Simulation summary

According to DFT (r2SCAN), an O atom (bonded to 4 In; 3.26 Å from the defect) at interstitial H (charge -1; as a hydroxyl; nearest metals Ga at 2.5 Å, In at 2.6 Å, In at 2.9 Å, Ga at 3.0 Å and In at 3.1 Å) in a-InGaO (In:Ga = 3:1) (remark: such values missed their lab check; a learned potential made the glass; metals trap two of the electrons, and in HSE06 such forms are almost never as stable as charge +1) has an electric quadrupole coupling constant C_Q of the O-17 nucleus of -3.27 MHz and an asymmetry η<sub>Q</sub> of the quadrupole coupling tensor of 0.34.
At the LAK on r²SCAN geometries level, an O atom (bonded to 3 In and 1 Ga; 2.94 Å from the defect) at interstitial H (charge -1; as H on metal; nearest metals Ga at 1.5 Å, In at 3.0 Å, In at 3.0 Å, Ga at 3.1 Å and Ga at 3.2 Å) in a-InGaO (In:Ga = 1:2) (remark: such values missed their lab check; a learned potential made the glass; usually not the lowest form at this charge) shows an electric quadrupole coupling constant C_Q of the O-17 nucleus of 3.22 MHz.
At the LAK on r²SCAN geometries level, an O atom (of a hydroxyl; neighbours In at 2.15 Å (which has 6 O), In at 2.17 Å (6 O), Zn at 2.25 Å (5 O); H at 0.970 Å; 0.97 Å from the defect) at interstitial H (charge -1; as a hydroxyl; nearest metals In at 2.6 Å, In at 2.6 Å, Ga at 2.7 Å, Zn at 2.8 Å and In at 3.1 Å) in amorphous In-Ga-Zn oxide (In:Ga:Zn = 3:1:2) (remark: such values missed their lab check; a learned potential made the glass; it may ionize in a larger cell; metals trap two of the electrons, and in HSE06 such forms are almost never as stable as charge +1) shows an electric quadrupole coupling constant C_Q of the O-17 nucleus of -5.66 MHz and an asymmetry η<sub>Q</sub> of the quadrupole coupling tensor of 0.64.
At the r²SCAN with semicore states level, an O atom (bonded to 1 In and 2 Ga at 1.87 to 2.16 Å) in non-crystalline In–Ga–Zn oxide with [In]:[Ga]:[Zn] = 1:1:2 (defect-free, quenched sample 4) (remark: such values missed their lab check; a learned potential made the glass) shows an electric quadrupole coupling constant C_Q of the O-17 nucleus of 6.11 MHz.
According to HSE06 on r²SCAN geometries, an O atom (bonded to 2 In and 2 Zn; 3.61 Å from the defect) at interstitial H (charge -1; as H on metal; nearest metals Zn at 1.6 Å, In at 2.1 Å, In at 2.9 Å, In at 3.0 Å and In at 3.1 Å) in non-crystalline In–Ga–Zn oxide with [In]:[Ga]:[Zn] = 4:2:3 (remark: such values missed their lab check; a learned potential made the glass; usually not the lowest form at this charge) has an electric quadrupole coupling constant C_Q of the O-17 nucleus of 3.08 MHz.
According to HSE06 on r²SCAN geometries, an O atom (bonded to 3 Ga; 2.94 Å from the defect) at an O vacancy (charge 0; the missing O was bonded to 3 In and 1 Ga; nearest metals In at 1.5 Å, Ga at 1.8 Å, In at 2.6 Å, In at 2.7 Å and Ga at 3.2 Å) in low-density amorphous structure of InGaZnO<sub>4</sub> at 5.53 grams per cubic centimetre (remark: such values missed their lab check; a learned potential made the glass; includes a lasting rearrangement of the glass) has an electric quadrupole coupling constant C_Q of the O-17 nucleus of 6.26 MHz.
According to LAK on r²SCAN geometries, an O atom (bonded to 2 In, 1 Ga and 1 Zn at 1.97 to 2.23 Å) in non-crystalline In–Ga–Zn oxide with [In]:[Ga]:[Zn] = 4:1:1 (defect-free, quenched sample 4) (remark: such values missed their lab check; a learned potential made the glass) has an electric quadrupole coupling constant C_Q of the O-17 nucleus of -2.16 MHz.
According to LAK on r²SCAN geometries, an O atom (bonded to 3 Ga; 3.10 Å from the defect) at an O vacancy (charge 0; the missing O was bonded to 3 Ga; nearest metals Ga at 1.5 Å, Ga at 1.7 Å, Ga at 2.5 Å, In at 3.0 Å and Ga at 3.3 Å) in a-InGaO (In:Ga = 1:1) (remark: such values missed their lab check; a learned potential made the glass) has an electric quadrupole coupling constant C_Q of the O-17 nucleus of 6.24 MHz.
According to LAK on r²SCAN geometries, an O atom (bonded to 3 Ga at 1.87 to 1.93 Å) in non-crystalline In–Ga–Zn oxide with [In]:[Ga]:[Zn] = 1:3:6 (defect-free, quenched sample 2) (remark: such values missed their lab check; a learned potential made the glass) has an electric quadrupole coupling constant C_Q of the O-17 nucleus of 4.92 MHz.
According to HSE06 on r²SCAN geometries, an O atom (bonded to 2 Ga and 1 Zn; 3.15 Å from the defect) at an O vacancy holding two H (charge +2; as one H on metal and a hydroxyl; the missing O was bonded to 3 Ga; nearest metals Ga at 1.8 Å, Ga at 2.4 Å, Ga at 2.8 Å, Ga at 2.9 Å and Ga at 3.1 Å) in non-crystalline In–Ga–Zn oxide with [In]:[Ga]:[Zn] = 1:4:1 (remark: such values missed their lab check; a learned potential made the glass; the sign means little, as η is near 1) has an electric quadrupole coupling constant C_Q of the O-17 nucleus of 5.05 MHz.
According to LAK on r²SCAN geometries, an O atom (of a hydroxyl; neighbours Zn at 2.00 Å (which has 5 O), In at 2.18 Å (6 O), In at 2.25 Å (6 O); H at 1.007 Å; 1.01 Å from the defect) at interstitial H (charge +1; as a hydroxyl; nearest metals Ga at 2.4 Å, In at 2.5 Å, Zn at 2.6 Å, In at 2.6 Å and Zn at 3.0 Å) in non-crystalline In–Ga–Zn oxide with [In]:[Ga]:[Zn] = 2:1:1 (remark: such values missed their lab check; a learned potential made the glass) has an electric quadrupole coupling constant C_Q of the O-17 nucleus of -4.25 MHz and an asymmetry η<sub>Q</sub> of the quadrupole coupling tensor of 0.29.
At the HSE06 on r²SCAN geometries level, an O atom (bonded to 2 In and 1 Zn; 3.12 Å from the defect) at an O vacancy (charge +2; the missing O was bonded to 3 In; nearest metals In at 2.2 Å, In at 2.2 Å, In at 2.8 Å, In at 3.3 Å and In at 3.6 Å) in a-InZnO (In:Zn = 2:1) (remark: such values missed their lab check; a learned potential made the glass; includes a lasting rearrangement of the glass) shows an electric quadrupole coupling constant C_Q of the O-17 nucleus of 5.27 MHz.